DFT results

| Crystal | Symmetry | System | Theory | Smallest eigenvalue of the on-site force-constant matrix of Ta [eV/Å²] | Middle eigenvalue of the on-site force-constant matrix of Ta [eV/Å²] | Largest eigenvalue of the on-site force-constant matrix of Ta [eV/Å²] |
|---|---|---|---|---|---|---|
| wurtzite AlN | P63mc | Ta on Al's site, charge +2 | GGA-PBEsol | 34.3 | 42.9 | 42.9 |